First-principles data

[HSE06 on r2SCAN geometries] amorphous Ga-Zn oxide (Ga:Zn = 1:1), Ga atom (bonded to 4 O at 1.84 to 1.86 Å), defect-free, quenched sample 8 (remark: such values missed their lab check; a learned potential made the glass): ⁷¹Ga quadrupole coupling C_Q (eQV_zz/h) = 8.5 MHz
[HSE06 on r2SCAN geometries] amorphous oxide of In and Ga in the atomic ratio 2:1, Ga atom (bonded to 5 O at 1.87 to 2.07 Å), undefected host, quenched structure no. 4 (remark: such values missed their lab check; a learned potential made the glass): ⁷¹Ga quadrupole coupling C_Q (eQV_zz/h) = 30.6 MHz
[LAK on r2SCAN geometries] In-Ga-Zn oxide (amorphous, 2:1:3 metal atomic ratio), Ga atom (bonded to 4 O; to 5 O without the defect; 3.08 Å from the defect) at interstitial H (charge +1; as a hydroxyl; nearest metals Zn at 2.4 Å, Ga at 2.4 Å, In at 2.4 Å, Zn at 2.6 Å and In at 2.7 Å) (remark: such values missed their lab check; a learned potential made the glass; includes a lasting rearrangement of the glass): ⁷¹Ga quadrupole coupling C_Q (eQV_zz/h) = 15.2 MHz
[LAK on r2SCAN geometries] amorphous oxide of In and Ga in the atomic ratio 1:1, Ga atom (bonded to 4 O; 3.78 Å from the defect) at interstitial H (charge -1; as H on metal; nearest metals In at 1.7 Å, Ga at 2.7 Å, In at 2.8 Å, Ga at 2.8 Å and Ga at 3.4 Å) (remark: such values missed their lab check; a learned potential made the glass; usually not the lowest form at this charge): ⁷¹Ga quadrupole coupling C_Q (eQV_zz/h) = 17.6 MHz